Simulation summary

| formula | case | method | result |
|---|---|---|---|
| Ru(acac)3 adsorbed on β-Si3N4(0001) with 6.0 F and 6.0 NH per nm² | intact molecule, surface coverage 0.67 nm^-2 | r2SCAN+rVV10 | d$_{min}$(C_ads···F_surf), nonbonded 2.77 Å; largest change in Ru-O bond length on adsorption 0.025 Å |
| CO$_2$ precursor or reactant on a fluorinated α-Al$_2$O$_3$(0001) surface with 15.3 bridging fluorine atoms per nm² | intact molecule, surface coverage 0.73 nm^-2 | r2SCAN+rVV10 | d$_{min}$(C_ads···F_surf), nonbonded 2.84 Å; largest change in C-O bond length on adsorption 0.001 Å |